Computed values

| compound | system | method | remark | result |
|---|---|---|---|---|
| Co_3 on Si(100)-(2×1) fully terminated by F at one F per dimer atom | putative global minimum, including any reaction with the surface | r2SCAN+rVV10 | an atom lies within the surface; it reacts with the surface, and a lower structure may well be missing | d_min(Co-Co) in the cluster 2.35 Å; shortest distance to a surface Si atom 2.17 Å; Σm_Hirshfeld over the cluster atoms (spin only) 2.8 μ_B; cluster/support interaction energy with the isolated cluster kept at its adsorbed geometry (positive for attraction) 7.43 eV |
| Co_4 adsorbed on pristine β-Si3N4(0001) | lowest-energy structure lying parallel to the surface | r2SCAN+rVV10 | the surface is metastable, as it has a lower form | d_min(Co-Co) in the cluster 2.32 Å; shortest distance to a surface N atom 1.89 Å; sum of the Bader charges of the cluster atoms 1.79 e; Σm_Hirshfeld over the cluster atoms (spin only) 9.1 μ_B; cluster/support interaction energy with the isolated cluster kept at its adsorbed geometry (positive for attraction) 12.25 eV |
| 2-atom Co cluster on chlorinated monoclinic HfO2(-111), with 2.3 terminal Cl and 6.9 bridging Cl per nm² | putative global minimum, including any reaction with the surface | r2SCAN+rVV10 | it reacts with the surface, and a lower structure may well be missing | d_min(Co-Co) in the cluster 2.38 Å; shortest distance to a surface O atom 2.00 Å; sum of the Bader charges of the cluster atoms 0.63 e; Σm_Hirshfeld over the cluster atoms (spin only) 2.5 μ_B; cluster/support interaction energy with the isolated cluster kept at its adsorbed geometry (positive for attraction) 4.04 eV |
| 3-atom Co cluster on single-layer hexagonal BN | lowest-energy structure lying parallel to the surface | r2SCAN+rVV10 | - | d_min(Co-Co) in the cluster 2.22 Å; shortest distance to a surface N atom 2.04 Å; sum of the Bader charges of the cluster atoms 0.45 e; Σm_Hirshfeld over the cluster atoms (spin only) 5.4 μ_B; cluster/support interaction energy with the isolated cluster kept at its adsorbed geometry (positive for attraction) 0.89 eV |